Simulation summary

transition-state theory on rev-vdW-DF2//r²SCAN+rVV10 predicts that the reaction Sb(CH3)3(g) → Sb(CH3)2* + CH3* (dissociative adsorption) at two bonded surface atoms (bare Si and bare Si) on otherwise H-covered Si(110) (1.25 nm² cell) (remark: r2SCAN+rVV10 missed its lab check on barriers) has a log k (base 10, s⁻¹) referenced to the adsorbed state, T = 400 °C of 2.2, a log k (base 10, s⁻¹) referenced to the adsorbed state, T = 600 °C of 5.1, a log k (base 10, s⁻¹) referenced to the adsorbed state, T = 800 °C of 7.0 and a log k (base 10, s⁻¹) referenced to the adsorbed state, T = 1000 °C of 8.3.